First-principles data

Hg3SeTe2 [I-4m2] / PBEsol / wavenumber of the lowest-lying optical phonon at the Brillouin zone centre (negative if imaginary): 17.81 cm^-1
SnNi5 [P-62m] / LDA / net spin moment: 0.00 μ_B/atom
NaCaLuH6 [P-6], +1.6% (11-20) biaxial strain, out-of-plane dimension fixed / BEEF-vdW / ΔE vs. the undeformed cell: 1.830 meV atom⁻¹ / avg. in-plane stress (+ = tension): 1.842 GPa
stannite copper manganese tin sulfide [I-42m], +1% [001] uniaxial strain, lateral dimensions fixed / PBEsol / average nearest-neighbor distance: 2.314 Å / shortest Cu nearest-neighbour distance: 2.282 Å / maximum first-shell bond length around copper: 2.282 Å
SrCu6F8 [R-3] / PET-MAD-S 1.6 (machine-learned potential) / elastic constant C44: 24.50 GPa / Poisson's ratio (Voigt–Reuss–Hill average): 0.406 / longitudinal acoustic velocity (polycrystalline average): 4.208 km s⁻¹ / vt (polycrystal): 1.673 km s⁻¹ / Debye temperature from elastic constants: 244.0 K
Y4Ir3Au [P4/mmm], uniaxially strained by +2% along [100] / r²SCAN / ΔE vs. the undeformed cell: 2.327 meV atom⁻¹ / σ_uniaxial (tensile > 0): 1.150 GPa
silicon(IV) selenide [Ibam], under 2 GPa pressure / HSE06+D3 / relative change in volume ΔV/V0: -14.27 %
dizirconium carbide [Pnma] / GAM / calculated band gap: 0.00 eV
Cs2H2Te [C2/c], -1% biaxial strain in the (010) plane / PBEsol / effective mass of electrons: 0.53 m_e
Sc3TiPd4 [I4/mmm], +2% biaxial strain in the (001) plane / r²SCAN / V/N: 17.7 Å³/atom
bismuth(III) telluride [Fdd2], +2% (100) biaxial strain, out-of-plane dimension fixed / PET-OMat-S (machine-learned potential) (remark: doubtful: it relaxed to a cell whose proportions differ from the given one's by over 8%) / ΔE vs. the undeformed cell: 2.734 meV atom⁻¹ / avg. in-plane stress (+ = tension): 0.527 GPa
C16H4Cl4P4 [P-1] / r2SCAN+D3(BJ) / V/N: 14.6 Å³/atom
PbCrF6 [R-3m] / PBEsol+SOC / density of states within about 0.2 eV of the Fermi energy: 0.773 states/eV per atom / largest local spin magnetic moment μ_spin: 1.923 μ_B / largest magnitude of the atomic orbital moment μL: 0.122 μ_B
GdTiO3 [P6_3/mmc] / MACE-MPA-0 (machine-learned potential) (remark: without LO-TO splitting) / maximum zone-center phonon frequency (no LO-TO splitting): 561 cm^-1
TiHf5NiPt [Pmm2] / HSE06 / E_f: -0.24 eV/atom
ScZrBi [P4/nmm] / r²SCAN / incompressibility: 81 GPa